* ordered Ga0.2Al0.8N (100) [#82], 7.0 Å film: r2SCAN meta-GGA calculated band gap 0.80 eV